crystal & space group & case & theory & remark & result \\
\hline
Cs$_{2}$Ag$_{2}$Br$_{3}$Cl$_{3}$ & Fmm2, No. 42 & - & PET-OMAD-S (machine-learned potential) & without LO-TO splitting & highest optical phonon frequency at Γ 290 cm⁻¹ \\
MoAsF & R3m, No. 160 & +0.75% uniaxial strain along [1-100] & HSE06 & - & calculated minimum direct energy gap 2.162 eV \\